First-principles data

[ωB97M-V/SMD//B3LYP-D4] intermediate in the aqueous cleavage of the Si-O bond of Si(OH)3-OC2H5 (a cluster model of deposited SiO2) by H3PO4, 3 further explicit waters, etchant at 1 mol/L, associative path; at this point: adduct: Si(central)–O(leaving) Wiberg index = 0.34, IAO-derived charge of the silicon center = 1.89 e, IAO charge on the leaving O = -0.56 e
[ωB97M-V/SMD//B3LYP-D4] second intermediate in the aqueous cleavage of the Si-O bond of Si(OH)F2-OSi(OH)3 (a cluster model of SiO2) by two HF, 3 further explicit waters, etchant at 1 mol/L, its parts already together, associative path; at this point: adduct: Si(central)–O(leaving) Wiberg index = 0.69, IAO-derived charge of the silicon center = 2.05 e, IAO charge on the leaving O = -1.03 e
[ωB97M-V/SMD//B3LYP-D4] third transition state in the aqueous cleavage of the Si-O bond of Si(OH)2-O in the ring Si(OH)2O(SiH2O)3 (a cluster model of SiO2) by HF with HCl, 3 further explicit waters, etchant at 1 mol/L, its parts already together, associative path; at this point: H transfer: Si(central)–O(leaving) Wiberg index = 0.39, IAO-derived charge of the silicon center = 1.94 e, IAO charge on the leaving O = -0.86 e
[ωB97M-V/SMD//B3LYP-D4] second transition state in the aqueous cleavage of the Si-O bond of Si(OH)3-OSi(NH2)3 (a cluster model of silicon oxynitride) by water, 3 further explicit waters, in pure water, associative path; at this point: 2 H transfers: Si(central)–O(leaving) Wiberg index = 0.64, IAO-derived charge of the silicon center = 1.87 e, IAO charge on the leaving O = -1.02 e
[ωB97M-V/SMD//B3LYP-D4] the first intermediate in the aqueous cleavage of the Si-O bond of Si(CH3)(OH)2-OSi(OH)3 (a cluster model of a low-k organosilicate) by HF2⁻ with NH4⁺, 3 further explicit waters, etchant at 1 mol/L, its parts already together, associative path; at this point: adduct: Si(central)–O(leaving) Wiberg index = 0.69, IAO-derived charge of the silicon center = 1.82 e, IAO charge on the leaving O = -1.02 e, Si-F WBO (newly formed bond) = 0.48
[ωB97M-V/SMD//B3LYP-D4] second intermediate in the aqueous cleavage of the Si-O bond of SiF3-OSn(OH)3 (a cluster model of a silicate of Sn) by water (helped by H3PO4), 3 further explicit waters, etchant at 1 mol/L, associative path; at this point: adduct: Si(central)–O(leaving) Wiberg index = 0.76, IAO-derived charge of the silicon center = 1.98 e, IAO charge on the leaving O = -1.03 e
[ωB97M-V/SMD//B3LYP-D4] intermediate in the aqueous cleavage of the Si-O bond of Si(OH)3-OGa(OH)2(H2O) (a cluster model of a silicate of Ga) by water (helped by H3PO4), 3 further explicit waters, etchant at 1 mol/L, associative path; at this point: adduct: Si(central)–O(leaving) Wiberg index = 0.46, IAO-derived charge of the silicon center = 1.88 e, IAO charge on the leaving O = -0.82 e
[ωB97M-V/SMD//B3LYP-D4] the first intermediate in the aqueous cleavage of the Si-O bond of Si(OSiH3)3-OSiH3 (a cluster model of SiO2) by HF with HCl, 3 further explicit waters, etchant at 1 mol/L, its parts already together, associative path; at this point: adduct: Si(central)–O(leaving) Wiberg index = 0.51, IAO-derived charge of the silicon center = 1.89 e, IAO charge on the leaving O = -0.97 e, Si-F WBO (newly formed bond) = 0.46